{"compound": "Ge(100)-(2×1):H with one H per dimer atom versus amorphous SiO2 with 4.1 OH nm⁻²", "system": "initial uptake of Mo(CO)6 with no inhibitor, partial pressure of the precursor: 10 Pa", "method": "transition-state theory on rev-vdW-DF2//r²SCAN+rVV10 (no better than guessing on published processes)", "remark": "this method missed its lab check on sticking probabilities; first steps on ideal surfaces, not a film's selectivity; one patch of a glass that a learned potential made; the slab has a lower form; this approach missed its lab check on selectivity", "log10 of the uptake rate on H-terminated Ge over that on SiO2 (150 °C)": -4.2, "log10 of the uptake rate on H-terminated Ge over that on SiO2 (250 °C)": -3.1, "log10 of the uptake rate on H-terminated Ge over that on SiO2 (350 °C)": -2.4}